Computed values

transition state of the gas-phase ligand exchange Rh(EtCp)(CO)2 + AlCl3 → RhCl(CO)2 + Al(EtCp)Cl2, 2-step reaction in the singlet state, step 1; ωB97X-D3(BJ); aluminum–carbon distance for the bond that the reaction forms: 2.08 Å; Al-C Mayer bond order (bond formed by the reaction): 0.69
intermediate of the gas-phase ligand exchange Rh(MeCp)(chd) + AlCl3 → Rh(chd)Cl + Al(MeCp)Cl2, singlet, with both the old and the new bonds; chd: 1,3-cyclohexadiene; ωB97X-D3(BJ); aluminum–carbon distance for the bond that the reaction forms: 2.00 Å; Al-C Mayer bond order (bond formed by the reaction): 0.98
activated complex in the gas-phase protolytic reaction between AlH(CH3)F and HF that yields AlHF2 and CH4, along the singlet reaction coordinate; ωB97X-D3(BJ); breaking Al–C bond length: 2.04 Å; Mayer bond order for the Al-C bond being cleaved: 0.83; breaking H–F bond length: 1.05 Å; Mayer bond order for the H-F bond being cleaved: 0.61; incipient Al–F bond distance: 1.93 Å; MBO of the forming Al–F bond: 0.47
intermediate of the gas-phase ligand exchange PtH(CH3)(cod) + AlH3 → PtH2(cod) + AlH2(CH3), singlet, with both the old and the new bonds; cod: 1,5-cyclooctadiene; ωB97X-D3(BJ); aluminum–carbon distance for the bond that the reaction forms: 2.13 Å; Al-C Mayer bond order (bond formed by the reaction): 0.62
intermediate of the gas-phase ligand exchange YCp3 + Al(CH3)3 → Y(CH3)Cp2 + Al(CH3)2Cp, singlet, with both the reactant and the product bonds; ωB97X-D3(BJ); aluminum–carbon distance for the bond that the reaction forms: 2.24 Å; Al-C Mayer bond order (bond formed by the reaction): 0.45
the transition state of the gas-phase ligand exchange PtH2(MeCp)(CH3) + AlH3 → PtH3(MeCp) + AlH2(CH3), singlet path, step 1 of 2; ωB97X-D3(BJ); aluminum–carbon distance for the bond that the reaction forms: 2.40 Å; Al-C Mayer bond order (bond formed by the reaction): 0.30
product complex of the gas-phase ligand exchange AlH(C2H5)2 + AlH3 → AlH2(C2H5) + AlH2(C2H5), singlet spin state; ωB97X-D3(BJ); Al–C distance (bond broken in the reaction): 3.89 Å; MBO(Al–C) for the bond broken during the reaction: 0.00; Al–H distance (bond broken in the reaction): 3.57 Å; MBO(Al–H) for the bond broken during the reaction: 0.00; aluminum–hydrogen distance for the bond that the reaction forms: 1.58 Å; Al-H Mayer bond order (bond formed by the reaction): 0.96
intermediate of the gas-phase ligand exchange Mo(CH2CHCH2)Cp(CO)2 + AlI3 → MoCpI(CO)2 + Al(CH2CHCH2)I2, singlet, with both the reactant and the product bonds; ωB97X-D3(BJ); aluminum–carbon distance for the bond that the reaction forms: 1.99 Å; Al-C Mayer bond order (bond formed by the reaction): 0.97
gas-phase proton-transfer reaction Al(CH3)(NH2)Cl + NH3 → Al(NH2)2Cl + CH4; ωB97X-D3(BJ); R_Al–C (reacting bond in reactant 1): 1.93 Å; Al–C Mayer bond order in the first reactant (reacting bond): 1.12; Hirshfeld partial charge on the Al atom of the first reactant: 0.57 e; d(H–N) of the reacting bond in the second reactant: 1.01 Å; MBO(H–N) for the reacting bond in the second reactant: 1.00
the reactant complex of the gas-phase ligand exchange ScCp3 + AlCl3 → ScCp2Cl + AlCpCl2, singlet; ωB97X-D3(BJ); aluminum–carbon distance for the bond that the reaction forms: 2.14 Å; Al-C Mayer bond order (bond formed by the reaction): 0.67